First-principles data

Calculations on Ti<sub>5</sub>O<sub>2</sub> (C2/c) with r2SCAN yield a permittivity at 633 nm (ε1) of 5.1 and a permittivity at 633 nm (ε2) of 23. With r2SCAN, we obtain for CaPd<sub>6</sub>Au<sub>5</sub> (Immm) a states at Fermi level with spin-orbit coupling of 0.34 per eV per atom. With r2SCAN+rVV10, we obtain for Ba<sub>2</sub>ThUS<sub>6</sub> (P2<sub>1</sub>/c) a calculated band gap of 0.79 eV. With r2SCAN, we obtain for ordered Sr<sub>1.5</sub>Ca<sub>0.5</sub>NpN<sub>3</sub> (C2/m) a volume of 16.4 Å³ per atom. With r2SCAN+rVV10, we obtain for FeNb2VSe10 (Pm) a nearest neighbours (Se–Se) of 2.36 Å, a nearest neighbours (Fe–Se) of 2.42 Å, a nearest neighbours (V–Se) of 2.45 Å and a nearest neighbours (Nb–Se) of 2.63 Å. Calculations on ScMgHfFe (P4mm) with r2SCAN yield a bulk modulus of 71 GPa. Calculations on C<sub>8</sub>H<sub>7</sub>KS<sub>2</sub> (P2<sub>1</sub>/c) with r2SCAN+SOC yield a valence spin splitting of 0.00 meV, a valence spin splitting coefficient α of 0.00 eV Å, a conduction spin splitting of 0.00 meV and a conduction spin splitting coefficient α of 0.00 eV Å. Calculations on Pt<sub>2</sub>AgSi<sub>4</sub> (R-3m) with r2SCAN yield a field gradient Vzz (Ag) of -10.8 ×10²¹ V/m² and a field gradient's asymmetry (Ag) of 0.00. With r2SCAN, we obtain for RhF<sub>3</sub> (R-3c) an electron density of states mass of 9.1 m_e, an effective density of conduction states at 300 K of 6.9e+20 per cm³, a distance to the next conduction band of 0.16 eV, a hole mass of 3.5 m_e, a hole density of states mass of 3.2 m_e and an effective density of valence states at 300 K of 1.4e+20 per cm³. Calculations on Pa<sub>2</sub>O<sub>2</sub>Se (P-3m1) with r2SCAN yield a resistivity times mean free path along worst axis of 31.0 ×10⁻¹⁶ Ω m². With r2SCAN, we obtain for Hf<sub>3</sub>Co<sub>2</sub>Ga<sub>3</sub> (Cmcm) a states at Fermi level with spin-orbit coupling of 0.53 per eV per atom. With r2SCAN+U, we obtain for Mn3OF5 (Cmmm) an electrons per atom (filled shells, Mn 3d) of 5.0, a band centre from the Fermi level (filled shells, Mn 3d) of -3.13 eV, an electrons per atom (filled shells, O 2p) of 5.1, a band centre from the Fermi level (filled shells, O 2p) of -3.69 eV, an electrons per atom (filled shells, F 2p) of 5.7 and a band centre from the Fermi level (filled shells, F 2p) of -5.44 eV. With r2SCAN, we obtain for Sc<sub>2</sub>Pt<sub>2</sub>Ga (C2/c) a states at the Fermi level per eV per atom of its element (Sc 3d) of 0.75, a states at the Fermi level per eV per atom of its element (Pt 5d) of 0.16, a states at the Fermi level per eV per atom of its element (Ga 4s) of 0.023 and a states at the Fermi level per eV per atom of its element (Ga 4p) of 0.54. Calculations on SrPd2Si (Cmcm) with r2SCAN yield a nearest neighbours (Pd–Si) of 2.48 Å and a nearest neighbours (Sr–Si) of 3.17 Å. With r2SCAN, we obtain for CoGe (P6<sub>3</sub>/mmc) an interband ε2 (0.5 eV) of 22, an interband ε2 (0.75 eV) of 40, an interband ε2 (1 eV) of 46, an interband ε2 (1.25 eV) of 23, an interband ε2 (1.5 eV) of 14 and an interband ε2 (2 eV) of 9.7. Calculations on ordered Zr<sub>0.5</sub>Ti<sub>0.5</sub>Pd<sub>2</sub> (Cmcm) with r2SCAN yield an interband ε2 (0.5 eV) of 63, an interband ε2 (0.75 eV) of 38, an interband ε2 (1 eV) of 31, an interband ε2 (1.25 eV) of 27, an interband ε2 (1.5 eV) of 24 and an interband ε2 (2 eV) of 20. Calculations on CsAgCdO<sub>2</sub> (Cmme) with r2SCAN yield a volume of 21.2 Å³ per atom. Calculations on Rb<sub>2</sub>PbCuF<sub>6</sub> (I4/m) with r2SCAN yield a mean electron mass of 10.00 electron masses. With r2SCAN+rVV10, we obtain for Sb(SO<sub>4</sub>)(OH)·H<sub>2</sub>O (P2<sub>1</sub>/c) a nearest neighbours (H–O) of 0.98 Å, a nearest neighbours (S–O) of 1.46 Å and a nearest neighbours (Sb–O) of 2.05 Å. With r2SCAN, we obtain for spinel CdCr<sub>2</sub>S<sub>4</sub> a bulk over shear modulus of 2.59, a longitudinal sound speed of 5.67 km/s, a transverse sound speed of 2.86 km/s, a mean sound speed of 3.21 km/s, a Debye temperature of 355 K and a minimum lattice thermal conductivity of 0.88 W/(m K). As measured, it has a Debye temperature of 415 K (spinel, 172 to 673 K, calorimetric, heat capacity). Calculations on SrMg<sub>4</sub>Rh<sub>2</sub> (P4<sub>2</sub>/mnm) with r2SCAN yield a mean interband ε2 from 800 to 2500 nm of 32. Calculations on RbAg<sub>3</sub>HfS<sub>4</sub> (P-43m) with r2SCAN+rVV10 shifted to the HSE06 gap yield a refractive index at long wavelengths of 2.15, an electronic permittivity of 4.64, a refractive index at 589 nm of 2.26, an onset of direct absorption at 1 per μm of 3.17 eV, a calculated onset above band gap of 0.79 eV and an onset of direct absorption at 10 per μm of 4.31 eV. With r2SCAN, we obtain for Mn<sub>6</sub>Fe<sub>7</sub> (R-3m) a resistivity times mean free path along worst axis of 149 ×10⁻¹⁶ Ω m². Calculations on SrBr2·2H2O (C2/m) with r2SCAN+rVV10 yield a volume of 18.2 Å³ per atom.